Calculated properties

- O/TiN(111) (1 ML in bulk-continuation N sites, 1/3 of the O present as OH), Si atom (in Cl5Si2; bonded to 3 Cl and Si) of the adsorbed product of the step O-H* + Si2Cl6 → O-Si(SiCl3)Cl2* + HCl (SiCl3 = trichlorosilyl), adsorbed at an areal density of 1.08/nm²: r2SCAN+rVV10 (remark: an idealized termination; the product may have lower forms) silicon–chlorine bond length 2.05 Å, silicon–silicon bond length 2.36 Å, height z (z = 0 at the top heavy atom of the adsorbate-free surface) 3.0 Å
- interfacial Mo replacing Ni in the CSL-matched interface of bcc Ta(110) with NiAl(110), 0.70 nm² of interface per solute atom, supercell with 2:3 surface cells, rotation angle 0°, in-plane strains in Ta of 0.1% and 0.1%: r2SCAN meta-GGA (remark: not checked against measurements; an idealized interface, with no sites tried inside the Ta; the conductor would break within itself first) energy to move a solute from a substitutional site in bulk NiAl to the NiAl fracture surface (negative if bound) -0.10 eV
- stibnite antimony(III) sulfide in Pnma, orthorhombic, Sn dopant on a Sb site (Sn_Sb), 4c Wyckoff site, 5 S neighbors at an average of 2.70 Å, chemical potentials referenced to the elemental phases (Δμi = 0): rev-vdW-DF2 with HSE06 band edges (remark: not checked against measurements) formation energy (EF = Eg/2) -0.24 eV, favoured charge state with the Fermi energy at the middle of the band gap -1 e
- amorphous SiO2 with 4.1 Si-CH3 per nm², one impact of a neutral 25 eV Ar atom, normal-incidence trajectory aimed 0.1 Å off the centre of the widest gap between topmost atoms, 1.83 Å from O 1.7 Å below the top and 1.53 Å from O 2.5 Å below the top, slab at 0 K: PBEsol molecular dynamics (remark: not checked against measurements; one trajectory, not a mean; a learned potential made the glass) kinetic energy of the reflected argon atom 1.23 eV, percentage of initial kinetic energy retained by the reflected argon 4.9 %